DFT results

[EAM (force field)] B2 FeCo, at 1.5 gigapascals (remark: without LO-TO splitting): ω_max(Γ) = 293 1/cm
[PET-OMat-S (machine-learned potential)] hexagonal AlInCo4 (P-6m2) (remark: without LO-TO splitting): ω_max(Γ) = 306 1/cm